Computed values

At the DFT (r2SCAN) level, Ba2Ta6O15(SeO3)2 (space group C2/m) shows a mean Bader charge (Ba) of 1.69 e, a mean Bader charge (Ta) of 3.05 e, a mean Bader charge (Se) of 2.07 e and a mean Bader charge (O) of -1.23 e.
According to r²SCAN+rVV10 shifted to the HSE06 gap, trigonal CsCm2Br6 (space group P-31m) has a refractive index at long wavelengths of 2.23, an electronic permittivity of 4.97, a refractive index at 589 nm of 1.80, a birefringence at long wavelengths of 1.086, a birefringence at 589 nm of 0.256 and an onset of direct absorption at 1 per μm of 0.69 eV.
According to DFT (r2SCAN), MgCu4Sn-type GdMgNi4 has a formation energy of -0.31 eV per atom.
At the DFT (r2SCAN) level, monoclinic MgPdSn3 (space group C2/m) shows a states at the Fermi level per eV per atom of its element (Pd 4d) of 0.13, a states at the Fermi level per eV per atom of its element (Sn 5s) of 0.073 and a states at the Fermi level per eV per atom of its element (Sn 5p) of 0.33.
According to r²SCAN+rVV10 shifted to the HSE06 gap, orthorhombic PdSe8Cl2 (space group Pbca) has a refractive index at long wavelengths of 2.68, an electronic permittivity of 7.18, a refractive index at 589 nm of 3.09, a birefringence at long wavelengths of 0.095, a birefringence at 589 nm of 0.200 and an onset of direct absorption at 1 per μm of 2.34 eV.
According to DFT (r2SCAN), monoclinic RuBiSb (space group P21/c) has a mean Bader basin volume (Ru) of 19.0 Å³, a mean Bader basin volume (Bi) of 25.2 Å³ and a mean Bader basin volume (Sb) of 24.1 Å³.
According to DFT (r2SCAN), Mg3RhPd2Ga3 (space group P-62m) has an absorption of a small sphere in water (400 to 700 nm) of 23 μm²/μm³ and an absorption of a small sphere in water (700 to 1350 nm) of 4.0 μm²/μm³.
According to DFT (r2SCAN), tetragonal VPd6Au (space group P4/mmm) has a field gradient Vzz (V) of 1.79 ×10²¹ V/m², a field gradient's asymmetry (V) of 0.00, a quadrupole coupling size (V) of 2.26 MHz and a highest NQR line (V) of 0.484 MHz.
At the r²SCAN+rVV10 level, monoclinic Y4SbAs2Te (space group P2/m) shows a reflectance (450 nm) of 35 %, a reflectance (550 nm) of 33 %, a reflectance (633 nm) of 32 % and a reflectance (650 nm) of 32 %.
According to DFT (r2SCAN), monoclinic TiVN (space group P21/c) has a permittivity at 633 nm (ε1) of 4.2 and a permittivity at 633 nm (ε2) of 24.
According to r²SCAN+rVV10, rhombohedral BaSrSeS (space group R3m) has a mean Bader charge (Ba) of 1.44 e, a mean Bader charge (Sr) of 1.52 e, a mean Bader charge (Se) of -1.46 e and a mean Bader charge (S) of -1.50 e.
At the DFT (r2SCAN) level, tetragonal Li2EuGeS4 (space group I-42m) shows a mean Bader basin volume (Li) of 3.8 Å³, a mean Bader basin volume (Eu) of 20.7 Å³, a mean Bader basin volume (Ge) of 12.1 Å³ and a mean Bader basin volume (S) of 31.0 Å³.
According to r²SCAN+rVV10, trigonal KScGeBr6 (space group P-31c) has a hole mass (in the ab plane) of 8.5 m_e and a hole mass (along c) of 10 m_e.
At the r²SCAN+rVV10 level, triclinic C7H7N3O2S (space group P-1) shows a bulk over shear modulus of 3.10, a longitudinal sound speed of 3.64 km/s, a transverse sound speed of 1.73 km/s, a mean sound speed of 1.94 km/s, a Debye temperature of 267 K and a minimum lattice thermal conductivity of 0.84 W/(m K).
At the DFT (r2SCAN) level, tetragonal Hf5Ru4Zn (space group P4/mmm) shows a mean interband ε2 from 800 to 2500 nm of 33.
According to r²SCAN+U, triclinic RbFeSbF6 (space group P1) has a magnetic moment of 0.44 μB per atom.